r²SCAN+rVV10 predicts that the band of the antisymmetric C-H stretch of CH3 bonded to Si (6 modes per cell) at the reacting site before the step O-SiMe3* + ZrCl4 → O-ZrCl3* + SiMe3Cl (earlier: SiMe3(NMe2) binds at O-H and loses NMe2 as HNMe2) on alpha-cristobalite SiO2 (101) surface carrying 4.9 × 10¹⁴ single silanols/cm² (cell covering 1.6 square nanometres) (remark: such values missed their lab check in r2SCAN+rVV10) has an intensity-weighted centroid of the harmonic frequencies of 3094 cm-1, an anharmonic wavenumber ν̃_anh (Morse approximation) of 2968 cm-1 and a harmonic frequency with H replaced by D of 2288 cm-1.